Calculated properties

We ran r²SCAN on HSE06 geometries on the Si-Mg pair (Si(Ga)–Mg(Ga)) in beta-Ga2O3 (C2/m) (charge +1, spin 1/2, on the Ga site with 4 O at a mean 1.84 Å and the Ga site with 6 O at a mean 2.00 Å, about C1 symmetry, nucleus: O with 3 Ga at 1.85 to 1.94 Å, 2.72 Å from the atom with the most spin) and found that its quadrupolar coupling constant χ of oxygen-17 is 6.23 MHz and its Voronoi atomic spin population ρ is 0.065 electrons.
We ran BEEF-vdW on rev-vdW-DF2 geometries on an ordered monolayer of the thiol C11H24S (R-SH → RS* + H*, R = undecyl, H* on a surface anion) on uncovered (110) surface of SnO2 with the rutile structure (2.33 molecules per nm², 1 per cell) (remark: this kind of calculation missed its lab check; sensitive to the slab's thickness; such changes were mostly too negative) and found that its coating-induced work function change Δφ from the vacuum level shift under flat-band conditions is -1.10 eV.